We ran DFT (r2SCAN) on W₂Ru₂Cu₃Ni [Fmmm, orthorhombic] and found that its elastic Debye temperature is 325.7 K.
We ran DFT (r2SCAN) on the (100) surface plane of BeGeN₂ [Pna2₁, orthorhombic] (7.7 Å thick film) and found that its electron affinity is 4.0 eV.
We ran optB88-vdW on an atomically thin sheet of NbPtS₂Se₂ [Pm, monoclinic] (N = 3 layers) and found that its density of states within about 0.2 eV of the Fermi level is 0.544 states/eV per atom.
When a neutral gold vacancy defect (Vac(Au)) (site 1 of 7) in Au₁₄CuGe [Amm2, orthorhombic] (periodic cell with 32 atoms) is calculated with DFT (r2SCAN), the density of states within about 0.4 eV of the Fermi level is 0.321 states/eV per atom.